First-principles data

H3O⁺-mediated Si–C bond hydrolysis in SiF3–CH3 (low-k SiCOH cluster model) in aqueous solution, 1 further explicit water, etchant at 1 mol/L, associative path by r²SCAN-D4/SMD//B3LYP-D4 (remark: this method missed its lab check; with so few waters the separated reactants lie too high, so the etchant seems too reactive) → free energy of the pre-reaction complex with respect to the isolated reactants at 25 °C 34.3 kJ/mol, free energy ΔG of the reaction intermediate referenced to infinitely separated reactants (adduct, 25 °C) 83.1 kJ/mol, Gibbs energy of the second transition state relative to the separated reactants (Si-O forms, Si-C breaks and H transfer, 25 °C) 190.5 kJ/mol
amorphous phase of InGaZnO4 (270 K/ps quench), O atom (bonded to 1 In and 2 Ga; 1.66 Å from the defect) at interstitial H (charge +1; as a hydroxyl; nearest metals Zn at 2.3 Å, Zn at 2.4 Å, Ga at 2.5 Å, Ga at 2.8 Å and In at 3.2 Å) by LAK on r²SCAN geometries (remark: such values missed their lab check; a learned potential made the glass) → ¹⁷O quadrupolar coupling constant C_Q 4.86 MHz
interstitial H at the metastable form of the Σ5 (310)[001] symmetric tilt grain boundary in θ-CuAl2, one solute atom per 0.91 nm² by r2SCAN (remark: not checked against measurements; a lower structure may exist) → ΔE_seg for the preferred segregation site, vs an interstitial site in bulk CuAl2 (<0 = bound) -0.27 eV
Ru substituted for Si at the (011) twin boundary in TiSi2 (C54 structure), 0.88 solutes/nm², a < b < c setting by r2SCAN → closest Ru-Si approach 2.38 Å, closest Ru-Ti approach 2.53 Å, Ru solute Bader net charge -1.01 e, change in grain boundary normal expansion with respect to the clean boundary 0.01 Å
an O vacancy in amorphous In-Ga oxide (In:Ga = 1:2) by HSE06 (relaxed in HSE06) (remark: a learned potential made the glass; not checked against measurements; the RPA puts such levels lower in energy; some of its traps are shallow in r2SCAN, and may ionise in a larger cell) → σ of ε(+2/0) over sites 0.48 eV, site-to-site variation (standard deviation) of the +2/0 level, after any energetically favourable hop at each charge 0.40 eV, site-to-site standard deviation of the ε(+2/0) charge-transition level, both charge states at the same site 0.41 eV
Al-terminated Al3Ti(110) with one Al atom in the surface plane replaced by Hf by r²SCAN+rVV10 on rescaled rev-vdW-DF2 geometries (remark: the same calculation in rev-vdW-DF2 missed its lab check on pure metals) → substitution energy E_sub (Hf on the Al site, elemental solid reference states) 1.39 eV, energy of segregation from the corresponding site 5.4 Å deep to this site (negative if favorable) 0.13 eV
In2O3 (amorphous), In atom (bonded to 5 O; 3.76 Å from the defect) at an O vacancy holding one H (charge +1; as H on metal; the missing O was bonded to 3 In; nearest metals In at 2.0 Å, In at 2.2 Å, In at 2.5 Å, In at 3.2 Å and In at 3.7 Å) by HSE06 on r²SCAN geometries (remark: such values missed their lab check, which had only other elements; a learned potential made the glass; the sign means little, as η is near 1) → ¹¹⁵In quadrupolar coupling constant C_Q -207 MHz
Σ9 (11 11 -1)/(-1-11) asymmetric tilt CSL boundary about the [1-10] axis in fcc Cu by r2SCAN → largest interstitial void radius, measured to the nearest nucleus 1.96 Å
a-InZnO (In:Zn = 2:1), In atom (bonded to 5 O; 3.84 Å from the defect) at an O vacancy (charge +2; the missing O was bonded to 3 In; nearest metals In at 2.2 Å, In at 2.2 Å, In at 2.8 Å, In at 3.3 Å and In at 3.6 Å) by LAK on r²SCAN geometries (remark: such values missed their lab check, which had only other elements; a learned potential made the glass; includes a lasting rearrangement of the glass) → ¹¹⁵In quadrupolar coupling constant C_Q 301 MHz
clean AlN(10-10) slab, surface Al atom (bonded to 3 N, and to O of the adsorbate; 0.1 Å above the adsorbate-free surface's top heavy atom) beside reacted MoO2Cl2 (split into ClMoO2 (on Al and N) and Cl (on Al)), adsorption density 1.08 nm⁻² by r²SCAN+rVV10 (remark: other products may be lower) → distance from Al to its nearest bonded N neighbour 1.87 Å, largest bond length d(Al–N) 1.95 Å, distance from surface Al to the bonded O atom of the adsorbate 1.75 Å
zinc-blende GeSi (F-43m), As on Si's site by HSE06 (remark: this method missed its lab check) → highest stable charge state 1 e, minimum stable charge q_min 0.00 e
aqueous [MoCl(OH)2(H2O)3], octahedral, quartet by ωB97M-V/SMD//B3LYP-D4 with no outer waters → Mo–Cl Wiberg bond index 0.56, minimum Mo–OH Wiberg bond order 0.63, largest Mo–O(hydroxo) Wiberg bond index 0.64, minimum Mo–water Wiberg bond order 0.25, largest Mo–water Wiberg bond order 0.27
gas-phase reaction TeH(NiPr2) → TeH(NHiPr) + propene by r²SCAN-D4//PBE0-D3(BJ) (remark: not checked against measurements) → single-step enthalpy barrier at 298 K 233.7 kJ/mol
interstitially incorporated Ru in amorphous W50Si20N30, relaxed from the largest voids, site-averaged by RPBE on r²SCAN geometries (remark: the same calculation in r2SCAN missed its lab check; a learned potential made the glass; single hops understate the barrier to diffusion) → lowest barrier for a single hop 1.24 eV, solution energy at the easiest hop's saddle against bulk Ru 1.56 eV
Ga2O3 (amorphous), Ga atom (bonded to 4 O; 2.25 Å from the defect) at an O vacancy holding two H (charge +2; as one H on metal and a hydroxyl; the missing O was bonded to 3 Ga; nearest metals Ga at 1.8 Å, Ga at 1.9 Å, Ga at 2.2 Å, Ga at 2.8 Å and Ga at 2.9 Å) by HSE06 on r²SCAN geometries (remark: such values missed their lab check; a learned potential made the glass) → quadrupole interaction constant C_Q of the ⁷¹Ga nucleus 14.3 MHz
dissociation of SiHBr2* into SiHBr* and Br* on the Si-terminated TiSi(210) surface (lattice parameters b < c < a) by rev-vdW-DF2 → silicon-bromine distance in the activated complex (bond being broken) 2.92 Å, rigid-slab imaginary frequency at the first-order saddle point, given as a positive number 114 cm⁻¹, Q_ads^TS (Bader, net) -0.81 e, E_ZPE(TS) − E_ZPE(IS) -0.02 eV